Task: estimate the TASK on r²SCAN geometries result for As-substituted CdTe (F-43m, 3.12% As occupancy on the Te site, 4.5×10²⁰ cm⁻³) (periodic doping, neutral charge state, lattice vectors held at pristine r2SCAN+rVV10 values, SOC off) (remark: not checked against measurements).
Answer: free holes per dopant 1

Task: estimate the r²SCAN with a full core hole result for an O atom (neighbours Zn at 2.00 Å (which has 4 O), In at 2.09 Å (5 O), In at 2.21 Å (6 O), Zn at 2.33 Å (5 O)) in amorphous ternary oxide containing indium and zinc in a mole ratio of 1 to 2 (quenched, defect-free, sample ID 1, 1 eV broadening applied, energy calibrant: measured ZnO peak) (remark: such values missed their lab check; a learned potential made the glass).
Answer: oxygen K-edge photoabsorption onset (defined by σ reaching 0.25 Mb) 531.35 eV, intensity-weighted mean energy of the O K-edge absorption (528–548 eV) 538.34 eV, O K-edge XANES peak energy (peak 1 of 4) 533.2 eV, energy position of oxygen K-edge XANES peak 2 of 4 537.5 eV, O K-edge absorption peak energy (3rd of 4 peaks) 539.9 eV and O K-edge NEXAFS peak position (4th of 4) 545.9 eV

Q: What does HSE06-D3(BJ)//r²SCAN+rVV10 give for the reaction H* + H* → H2(g) (recombinative desorption) at two neighbouring top atoms (Al-H and Al-H) on AlN(0001) covered with H (one top atom in four left bare, the rest capped with H, 1.00 nm² cell) (remark: its k-points omit Γ, so the gap may be too wide)?
A: The calculated E_LUMO − E_HOMO of the thin slab before the step (surface states counted) is 4.84 eV, the energy of the slab's highest occupied state with respect to vacuum prior to reaction is -8.65 eV, the slab LUMO energy relative to vacuum before the reaction step is -3.81 eV, the calculated E_LUMO − E_HOMO of the thin slab after the step (surface states counted, any volatile product removed) is 1.77 eV, the top of the slab's occupied states referenced to vacuum after the step once any gaseous product has left is -5.73 eV and the lowest unoccupied energy level of the product slab with respect to vacuum, without any gaseous by-product is -3.96 eV.

Task: estimate the BEEF-vdW on rev-vdW-DF2 geometries result for an ordered monolayer of the phosphonic acid C12H27O3P (R-PO(OH)2 → RPO3* + H2, R = dodecyl) on bare Al(111) (remark: this kind of calculation missed its lab check; at one density or more, the molecules pull a cation off the surface, and may etch it).
Answer: coverage Γ of lowest E per molecule (tested at 3.63, 4.15 and 4.84) 4.84 molecules/nm²

Q: What does LDA on r²SCAN+rVV10 geometries give for a freestanding HfO2 membrane with (001) faces and 6 cation layers, derived from the polar oIII polymorph (Pca2_1) (polar axis along c, uptake of 2 H2O per face per 26 Å² cell, face polarity as cut) (remark: not checked against measurements; the film left that phase as it relaxed, and what it became depends on the search)?
A: The surface excess energy per unit area relative to the parent crystal and gaseous H2O at 0 K, averaged over both sides is -0.605 J/m² and the relative energy (references: bulk monoclinic P21/c and free H2O, 0 K) is -116.2 meV per cation.

Task: estimate the HSE06-D3(BJ)//r²SCAN+rVV10 result for the etch step (*Ge)2(*SiH)Ge• + IF5(g) → (*Ge)2(*SiH)GeF + IF4(g) (the dangling bond taking F from IF5) on Si0.5Ge0.5(100)-(2×1):H (one H per dimer atom) (periodic slab with a lateral area of 1.22 nm²) (remark: its k-points omit Γ, so the gap may be too wide; one random arrangement of the alloy).
Answer: calculated thin-slab energy gap before the reaction step, taking surface states into account 1.24 eV, energy of the highest occupied state of the initial slab, referenced to vacuum -5.15 eV, lowest unoccupied level of the slab relative to the vacuum level before reaction -3.92 eV and calculated Eg of the thin slab at the TS, surface states included 0.93 eV

Task: estimate the DD-r²SCAN result for the (S_Si + Pt_Si) complex in diamond cubic silicon (lowest-energy structure taken separately for each charge) (remark: the spin is unsure).
Answer: V_rel (q = 0) -4.5 Å3, biaxial strain coefficient of the formation energy, (001) plane, tensile strain positive, charge state q = 0 35 meV/%, strain derivative of the defect formation energy for uniaxial stress along [110] (tensile strain positive), charge state 0, minimum over defect orientations -15 meV/% and strain derivative of the defect formation energy for uniaxial stress along [110] (tensile strain positive), charge state 0, maximum over defect orientations 48 meV/%

Q: What does r²SCAN+rVV10 give for the band of the Si-O stretch of OH bonded to Si (mixed with the motion of the slab's own bonds; bend of OH bonded to Si; the higher in wavenumber of 2 such; 5 modes per cell) at the reacting site before the step Sn-O-H* + HfCl4 → Sn-O-HfCl3* + HCl (earlier: SnCl4 binds at O-H and loses Cl as HCl, then H2O replaces the grafted group's Cl with OH, releasing HCl (three times)) on hydroxylated (101) face of α-cristobalite SiO2 with 4.9 OH nm⁻² present as single silanols (lateral cell size 1.6 nm²) (remark: such values missed their lab check in r2SCAN+rVV10)?
A: The lowest harmonic frequency in the band is 959 cm^-1, the harmonic wavenumber of the highest mode in the band is 1002 cm^-1, the harmonic vibrational frequency for an electric field normal to the surface is 972 cm^-1 and the harmonic wavenumber ν̃ probed by an in-plane electric field is 978 cm^-1.

Q: What does LAK on r²SCAN geometries give for an In atom (with a share of the trapped electrons; neighbours O at 2.14, 2.16, 2.19, 2.22 and 2.29 Å; nearest metal In at 2.86 Å; 2.12 Å from the defect) at an O vacancy (charge 0; the missing O was bonded to 4 In; nearest metals In at 1.9 Å, In at 2.1 Å, In at 2.3 Å, In at 2.8 Å and In at 3.9 Å) in In2O3 in the amorphous phase (remark: such values missed their lab check, which had only other elements; a learned potential made the glass; the structure isn't a minimum in HSE06; it may ionize in a larger cell)?
A: The C_Q (e²qQ/h) of ¹¹⁵In is -140 MHz and the asymmetry ηQ of the quadrupole coupling tensor is 0.40.

Task: estimate the DFT-r2SCAN result for Rh2Si [Pnma, orthorhombic] (Co2Si prototype, b < a < c setting, pure shear stress on (101) along [010], other strains free to relax).
Answer: stiffness of the softest long-wavelength acoustic mode at a shear strain of 10.5% 14.2 GPa

Task: estimate the rev-vdW-DF2 result for SiHF2(a) → SiHF(a) + F(a) on the Ir(100) facet (remark: this method missed its lab check; only an estimate, as no saddle converged; further bonds break past the saddle).
Answer: Ea from the adsorbed reactant 0.66 eV

Task: estimate the rev-vdW-DF2//r²SCAN+rVV10 result for the reaction HF(g) → HF(surface, split or whole) on hydroxylated tetragonal SrTiO3(001) (SrO termination, reconstructed) with Sr-Sr bridging OH and lattice OH, after adsorbing 5.0 HF per nm² (lateral cell area of 1.21 nm²) (remark: not checked against measurements; a rebuilt layer, which a real surface needn't reach).
Answer: mean differential reaction energy over the range from zero to this coverage -1.54 eV and mean ΔE_rxn from 3.3 nm⁻² up to this coverage -1.44 eV

Q: What does B3LYP-D4/C-PCM give for the first transition state of H2F3⁻-driven Si-O bond cleavage in water for Si(CH3)(OH)2-OSi(OH)3, a cluster representing low-k organosilicate glass (OSG) (3 further explicit waters, etchant at 1 mol/L, associative path; at this point: Si-F forms and 2 H transfers)?
A: The interatomic distance r(Si-O) for the bond to the departing group is 1.645 Å, the magnitude of the imaginary wavenumber is 171 cm^-1, the d(Si–F) of the forming bond is 2.254 Å and the angle between the incoming and leaving groups at the reaction center is 85 degrees.

Q: What does rev-vdW-DF2 give for H2O adsorbed on Mo(321) precovered with 9.0 CO per nm² (1.11 nm² cell) (remark: the layer rearranges into a higher form than its reference, and a lower one may exist; the layer has a lower arrangement that the search missed; the search may have missed a lower arrangement of the layer)?
A: The minimum bond length from adsorbed-species oxygen to surface molybdenum is 2.19 Å and the O–H bond length in the adsorbate is 0.99 Å.

Task: estimate the DFT-r2SCAN result for an O atom (bonded to 1 In and 3 Zn at 1.93 to 2.23 Å) in amorphous ternary oxide containing indium and zinc in a mole ratio of 1 to 5 (sample 5, generated by quenching, no defect introduced) (remark: such values missed their lab check; a learned potential made the glass).
Answer: ¹⁷O QCC (C_Q) 1.86 MHz and asymmetry ηQ of the quadrupole coupling tensor 0.58

Q: What does RPBE give for diffusion of the pair of substitutional Cu and a vacancy on Si sites along the coincidence interface of tetragonal MoSi2(110) with Ti-terminated TiN(111) (matched at 4:9 surface cells, rotated by 0.1°, TiN strained by 0.9% and 0.6%) (remark: the same calculation in r2SCAN missed its lab check; an idealized interface)?
A: The segregation energy relative to the same defect in bulk MoSi2 (negative = favourable) is -1.06 eV.

Task: estimate the ωB97M-V//ωB97X-D3(BJ) result for the gas-phase dissociation Mo(CO)5(thf)⁺ → Mo(CO)5⁺ + THF (thf: tetrahydrofuran) (remark: not checked against measurements; far from the other functionals).
Answer: D(0 K) 2.07 eV

Q: What does TASK on r²SCAN geometries give for 4H-SiC (P63mc) with Zn on 2.78% of the C sites (1.3×10²¹ cm⁻³) (periodic array of neutral dopants, site beside 4 Si (hexagonal), at the undoped r2SCAN lattice, site symmetry 3m, no spin-orbit coupling) (remark: not checked against measurements; another form is close in energy, and other methods may prefer it)?
A: The calculated Zn p in-gap level position (majority spin, mean) relative to the valence band maximum is 1.65 eV, the calculated lowest energy of the majority-spin Zn p-like state in the forbidden gap, measured from the valence-band maximum is 1.15 eV, the calculated highest energy of the majority-spin Zn p-like gap state above the top of the valence band is 2.34 eV, the occupancy of the majority-spin Zn p level in the band gap is 71 % and the fraction of the majority-spin Zn p in-gap state localized on Zn is 30 %.

Task: estimate the r²SCAN+rVV10 result for a free-standing rock-salt (Fm-3m) MgO(100) slab with 7 cation layers (3x3 cell, bare film, Sr-doped at 1 Mg sites, cell area 79 Å², dopants at the surface cation sites) (remark: not checked against measurements; the k-mesh can miss a band edge).
Answer: vacuum level on the side nearer the dopants minus the valence band edge energy 4.43 eV, ionization energy at the surface far from the dopants 5.48 eV, electron affinity of the surface near the dopants 0.89 eV, depth of the conduction band minimum below the vacuum level of the far face 1.94 eV and calculated bandgap (counting any surface states) 3.5 eV

Task: estimate the r²SCAN+rVV10 result for the band of the Si-N stretch of NH bonded to Hf and Si (mixed with the rock of NH2 bonded to Si; one mode per cell) at the reacting site after the step N-H* + HfCp(NMe2)3 → N-Hf(C5H5)(NMe2)2* + HNMe2 on β-Si3N4(0001) functionalized with NH2 at 6.0/nm² and NH at 6.0/nm² (lateral cell size 1.5 nm²) (remark: the product may have lower forms).
Answer: average bond length for the stretching mode 1.729 Å, longitudinal interatomic force constant (Cartesian IFC) of the bond 17.1 eV/Å² and fraction of the band's vibrational character from the assigned motion 39 %

Q: What does HSE06 on r²SCAN geometries give for an O atom (bonded to 3 In at 2.04 to 2.09 Å) in amorphous In-Ga oxide (In:Ga = 3:1) (defect-free, quenched sample 6) (remark: such values missed their lab check; a learned potential made the glass)?
A: The ¹⁷O QCC (C_Q) is 4.64 MHz.

Q: What does DFT-PBEsol give for the band of the O-H stretch of hydrogen-bonded OH bonded to In and Zn (one mode per cell) at the reacting site before the step O-H* + AlMe3 → O-AlMe2* + CH4 on amorphous InGaZnO4 with 6.9 OH per nm² (1.2 nm² cell) (remark: not checked against measurements; one small patch, and a learned potential made the glass; rough, from few k-points)?
A: The in-plane IR intensity per cell (x + y) is 580 km/mol.

Task: estimate the PW6B95-D3(BJ)//ωB97X-D3(BJ) result for the RhCl(PF3)2·(CH3)3CNH2 adduct preceding gas-phase protolysis to Rh((CH3)3CNH)(PF3)2 and HCl (total electron spin 0) (remark: not checked against measurements).
Answer: relative enthalpy at 298 K (vs. separated reactants) -164.6 kJ/mol

Task: estimate the HSE06 on r²SCAN geometries result for 3C-SiC (F-43m) with Cd on 6.25% of the Si sites (3.0×10²¹ cm⁻³) (periodic array of neutral dopants, at the undoped r2SCAN lattice, no spin-orbit coupling) (remark: not checked against measurements; unreliable, as the coarse k-mesh may polarize the carriers falsely; its carriers are neither clearly free nor bound).
Answer: conduction-band-edge spin splitting ΔEc (minority − majority) 0.054 eV